DFT results

[rev-vdW-DF2] adsorbate-free Ru(0001) surface, ordered monolayer of the carboxylic acid C13H10O2 (R-COOH → RCOO* + ½ H2, R = biphenyl-4-yl), areal density 3.17 nm⁻², 1-molecule supercell (remark: not checked against measurements): average reaction energy per adsorbate (uncoated surface and gas as reference, negative = favourable) = -1.85 eV, monolayer formation energy per unit area from the uncoated surface and the gas (negative if favourable) = -5.9 eV/nm², work function of the bare surface = 5.38 eV
[DD-RSH-CAM] 2H-WS2, Pd atom occupying a W lattice site (Pd_W): highest stable charge q = 0.00 e
[HSE06 on r2SCAN geometries] amorphous In-Ga-Zn-O (In:Ga:Zn = 3:1:2), O atom (neighbours Ga at 1.86 Å (which has 4 O), Ga at 1.88 Å (4 O), Ga at 1.89 Å (3 O); 3.09 Å from the defect) at an O vacancy holding one H (charge 0; as H on metal; the missing O was bonded to 3 In and 1 Ga; nearest metals Zn at 1.7 Å, Ga at 1.8 Å, In at 2.5 Å, Zn at 2.9 Å and Zn at 3.5 Å) (remark: a learned potential made the glass; this form is never the stable one in HSE06): local s spin magnetization inside the PAW sphere = 0.007 electrons, spin-up minus spin-down p occupancy of the atom's PAW sphere = 0.042 electrons
[scalar-relativistic MP2] pair of neutral Pd and Ba atoms in vacuum, lowest electronic state found, relative to the separated-atom limit (remark: not checked against measurements): interaction potential at an internuclear distance of 2.2 Å = -2.501 eV
[PBE0-D3(BJ)//ωB97X-D3(BJ)] process e⁻ + GaCl2(OSiH3) → GaCl2 + SiH3O⁻ (dissociative attachment, gas phase) (remark: not checked against measurements): thermochemical threshold at 0 K = 1.14 eV
[DFT (r2SCAN)] Os (space group P63/mmc, No. 194), I_1 stacking fault on (0001) (remark: rough): expansion normal to the fault plane = 0.04 Å
[DFT (r2SCAN)] gadolinium-doped ZrO2 in the polar Pca2_1 phase, Gd on 6.25% of cation sites with compensating V_O on 1.56% of O sites, Zr30Gd2O63 SQS (one configuration), (001) film strained biaxially by 0%, collective polarization reversal with role reversal of polar and spacer layers (remark: the same calculation in r2SCAN+rVV10 missed its lab check; real films switch at far lower fields): homogeneous-switching coercive field from the path's steepest slope, forward = 5.4 MV/cm, backward-switching intrinsic E_c, from the steepest gradient of the energy–polarization path = 5.7 MV/cm
[CCSD(T)//PBE0-D3(BJ)] gas-phase reaction ZrCl3(OEt) → ZrCl3 + OEt (remark: not checked against measurements): bond-breaking enthalpy at 298 K = 495.2 kJ mol⁻¹
[hybrid DFT (HSE06)] near-interface Ga dangling bond with three N back-bonds at SiO2 on both polar faces of Al0.25Ga0.75N, in the Al0.25Ga0.75N layer, 0.6 Å from its metal-polar (0001) boundary with SiO2 (interface 1) (remark: one site in one model; shallow levels aren't counted): most stable defect charge state with the Fermi energy at the valence-band maximum of Al0.25Ga0.75N = 1 e, lowest-energy charge state with the Fermi level at the Al0.25Ga0.75N CBM = 0.00 e
[rev-vdW-DF2] Q³ α-cristobalite SiO2(101) surface (4.9 SiOH nm⁻²), band of the O-H stretch of OH bonded to Si (the lower in wavenumber of 2 such; one mode per cell) at the reacting site after the step O-Hf(C5H5)(NMe2)2* → O-HfH(C5H5)(NMe2)* + MeN=CH2 (earlier: HfCp(NMe2)3 binds at O-H and loses NMe2 as HNMe2), simulation cell of 1.6 nm² (remark: such values missed their lab check in r2SCAN+rVV10; the product may have lower forms): harmonic wavenumber = 3345 1/cm
[CCSD(T) with measured sublimation enthalpies and rev-vdW-DF2's formation energy of the solid] reaction Rh(acac)(CO)2(g) + 2 SiH2Cl2(g) → RhSi(s) + CH3CCH(g) + SiCl2(g) + CH2CO(g) + 2 CO(g) + 1/2 H2(g) + 2 HCl(g) + H2O(g), acac: acetylacetonate: ΔH_r at 298 K = 4.52 eV
[r2SCAN ΔSCF on r2SCAN+rVV10 geometries] hydroxylated monoclinic HfO2(-111), with 2.3 terminal OH and 2.3 bridging OH per nm², surface O atom (bonded to Hf, and to Hf of the adsorbate; level with the adsorbate-free surface's top heavy atom) beside the adsorbed product of the step (O)2Hf(NEtMe)2* + H2O → (O)2Hf(NEtMe)(OH)* + HNEtMe (earlier: Hf(NEtMe)4 binds at O-H and loses NEtMe as HNEtMe, then the grafted group loses NEtMe as HNEtMe to another O-H), coverage 0.76 per nm² (remark: its lab check passed, but had no case like this; the product may have lower forms): O 1s core ionization energy (relative to the vacuum level of the surface with no adsorbate, calibrated using one experimental peak) = 534.60 eV, O 1s BE shift from the substrate signal = -0.60 eV, initial-state contribution to the substrate-referenced oxygen 1s binding-energy shift = -0.70 eV, final-state component of the O 1s CLS (referenced to the substrate line) = 0.10 eV
[DFT (r2SCAN)] am-InGaZnO4, In atom (neighbours O at 2.13, 2.24, 2.27, 2.28 and 2.43 Å; nearest metal Ga at 2.98 Å; 2.12 Å from the defect) with the most spin in its sphere at an O vacancy (charge +1; the missing O was bonded to 1 In, 1 Ga and 1 Zn; nearest metals Ga at 1.8 Å, In at 2.1 Å, Zn at 2.7 Å, Zn at 3.0 Å and Ga at 3.4 Å) (remark: not checked against measurements; a learned potential made the glass; this method's Ga and In couplings were 30 to 70% too small in two measured radicals; the isotropic part lacks core polarization; this form is never the stable one in HSE06): ¹¹⁵In isotropic hyperfine coupling constant = 2506 MHz, principal hyperfine parameter A_ii of ¹¹⁵In (smallest in magnitude) = 2438 MHz, ¹¹⁵In hyperfine coupling tensor principal component (intermediate in magnitude) = 2444 MHz, largest-magnitude principal value of the ¹¹⁵In hyperfine tensor = 2634 MHz
[RPBE] Al3Ru2 (space group I4/mmm, No. 139), Cu atom occupying a Ru lattice site (Cu_Ru) (remark: not checked against measurements): defect formation energy relative to the lowest-energy Cu site at the Ru-rich limit where a native defect becomes spontaneous = 1.56 eV, defect formation energy relative to the lowest-energy Cu site at the Al-rich limit where a native defect becomes spontaneous = 0.00 eV, defect formation energy relative to the lowest-energy Cu site, with chemical potentials halfway between their extremes = 0.00 eV
[DFT-PBEsol] Au (space group Fm-3m, No. 225), off-center substitutional S at the Au site (remark: not checked against measurements): relative formation energy of S (most stable site = 0) = 0.00 eV
[DFT (r2SCAN)] wurtzite AlN with Be on 12.5% of the cation sites and Si on 12.5% of the cation sites, stress-free, one quasi-random Al36Be6Si6N48 cell (remark: the same calculation in r2SCAN+rVV10 missed its lab check): electromechanical coupling coefficient k_t² = 4.0 %